[rev-vdW-DF2] the reaction RhCp(CO)2* → RhCp(CO)* + CO* on Rh(211) precovered with 7.9 O per nm², 1.78 nm² cell (remark: the barrier may be too high, as the path starts above the reactants' lowest state; the layer rearranges into a higher form than its reference, and a lower one may exist): d(Rh–C) at the transition state for the bond being cleaved = 2.57 Å, magnitude of the imaginary frequency at the transition state in the rigid-slab approximation = 83 cm⁻¹, net Bader charge on the adsorbate in the activated complex = -0.21 e, ZPE correction to the forward barrier = -0.02 eV